DFT results

r2SCAN+D3(BJ)-ATM run on Ca2WO5 (C2), Ag substituting for Ca, 1 in 8 finished: total spin moment per cell = 1 Bohr magnetons, maximum local spin moment = 0.420 Bohr magnetons